compound & symmetry & case & functional & electronic density of states near the Fermi level (within about 0.2 eV) [states/eV per atom] & strain energy [meV atom⁻¹] & uniaxial normal stress (compression negative) [GPa] \\
\hline
Ta$_{4}$VPd & Amm2, No. 38 & +3% strain along [100], no Poisson relaxation & PBEsol & 0.971 & 12.46 & 7.971 \\